a Ga vacancy near the interface of Si3N4 on the polar faces of Al0.25Ga0.75N (3.2 Å into the Al0.25Ga0.75N from interface 1, the metal face, (0001), of Al0.25Ga0.75N against Si3N4, site bonded to 4 N) was studied in HSE06 (remark: one site in one model; this method missed its lab check), where its effective correlation energy U_eff at charge state -1 equals 0.31 eV and its effective correlation energy U_eff at charge state -2 equals 0.46 eV.

Within r²SCAN, La on Zr's site in monoclinic ZrO2 in P21/c (net spin 1 μB at charge 0 and 0 μB at charge -1) (remark: the same atoms are lower as another defect) is found to have a ΔQ (0/-1) of 2.54 amu^½ Å and a maximum atomic displacement between charge states 0 and -1 of 0.21 Å.